DFT results

compound	space group	theory	elastic constant C44 [GPa]
Nb5Mn5Si6	P31m, no. 157	PET-OMat-S (machine-learned potential)	75.74